Simulation summary

CaNi2Si2 [I4/mmm], (001) top surface, current in that plane and perpendicular to [100], single crystal with fully diffuse surfaces | r²SCAN + a Boltzmann size-effect model (remark: not checked against measurements; its bulk resistivity comes from a calculation that missed its lab check) | 295 K resistivity of a square nanowire, 5 nm × 5 nm cross-section 30.0 μΩ-cm | 295 K resistivity of a square nanowire, 10 nm × 10 nm cross-section 21.8 μΩ-cm | 295 K resistivity of a square nanowire, 20 nm × 20 nm cross-section 17.6 μΩ-cm
Li2PdGa [F-43m], averaged over orientations, single crystal with fully diffuse surfaces | PBEsol + a Boltzmann size-effect model (remark: not checked against measurements; its bulk resistivity comes from a calculation that missed its lab check) | 295 K resistivity of a square nanowire, 5 nm × 5 nm cross-section 23.9 μΩ-cm | 295 K resistivity of a square nanowire, 10 nm × 10 nm cross-section 16.0 μΩ-cm | 295 K resistivity of a square nanowire, 20 nm × 20 nm cross-section 12.0 μΩ-cm | 295 K resistivity of a square nanowire, 50 nm × 50 nm cross-section 9.64 μΩ-cm
Ni3Mg2P [R-3m], J ∥ [11-20] on (0001), single crystal, Fuchs-Sondheimer-type diffuse surfaces with p = 0 | r²SCAN + a Boltzmann size-effect model (remark: not checked against measurements; its bulk resistivity comes from a calculation that missed its lab check) | 295 K resistivity of a square nanowire, 5 nm × 5 nm cross-section 62.4 μΩ-cm | 295 K resistivity of a square nanowire, 10 nm × 10 nm cross-section 43.5 μΩ-cm | 295 K resistivity of a square nanowire, 20 nm × 20 nm cross-section 34.0 μΩ-cm
Ga [Cmcm], (001)-oriented single crystal, current in the (001) plane at 90° to [100], completely diffuse boundary scattering at the surfaces | r²SCAN + a Boltzmann size-effect model (remark: not checked against measurements; the lattice has imaginary phonons at 295 K in one or more functionals) | 295 K resistivity of a square nanowire, 5 nm × 5 nm cross-section 29.2 μΩ-cm | 295 K resistivity of a square nanowire, 10 nm × 10 nm cross-section 19.3 μΩ-cm | 295 K resistivity of a square nanowire, 20 nm × 20 nm cross-section 14.4 μΩ-cm
Ni4YSi [Cmmm], (111) top surface, current along [1-10], single crystal, fully diffuse surfaces, setting with a < b | r²SCAN + a Boltzmann size-effect model (remark: not checked against measurements; its bulk resistivity comes from a calculation that missed its lab check) | 295 K resistivity of a square nanowire, 5 nm × 5 nm cross-section 31.1 μΩ-cm | 295 K resistivity of a square nanowire, 10 nm × 10 nm cross-section 22.4 μΩ-cm | 295 K resistivity of a square nanowire, 20 nm × 20 nm cross-section 18.0 μΩ-cm
Cu2SrSi2 [I4/mmm], J ∥ [010] on (100), single crystal, Fuchs-Sondheimer-type diffuse surfaces with p = 0 | r²SCAN + a Boltzmann size-effect model (remark: not checked against measurements; its bulk resistivity comes from a calculation that missed its lab check) | 295 K resistivity of a square nanowire, 5 nm × 5 nm cross-section 42.5 μΩ-cm | 295 K resistivity of a square nanowire, 10 nm × 10 nm cross-section 26.6 μΩ-cm | 295 K resistivity of a square nanowire, 20 nm × 20 nm cross-section 18.6 μΩ-cm
ScGe [Cmcm], J ∥ [001] on (100), single crystal, Fuchs-Sondheimer-type diffuse surfaces with p = 0 | r²SCAN + a Boltzmann size-effect model (remark: not checked against measurements; its bulk resistivity comes from a calculation that missed its lab check) | 295 K resistivity of a square nanowire, 5 nm × 5 nm cross-section 20.4 μΩ-cm | 295 K resistivity of a square nanowire, 10 nm × 10 nm cross-section 15.7 μΩ-cm | 295 K resistivity of a square nanowire, 20 nm × 20 nm cross-section 13.2 μΩ-cm
SrNi2Ge [P63/mmc], (0001) top surface, current in that plane and perpendicular to [11-20], single crystal with fully diffuse surfaces | r²SCAN + a Boltzmann size-effect model (remark: not checked against measurements; its bulk resistivity comes from a calculation that missed its lab check) | 295 K resistivity of a square nanowire, 5 nm × 5 nm cross-section 16.9 μΩ-cm | 295 K resistivity of a square nanowire, 10 nm × 10 nm cross-section 12.5 μΩ-cm | 295 K resistivity of a square nanowire, 20 nm × 20 nm cross-section 10.1 μΩ-cm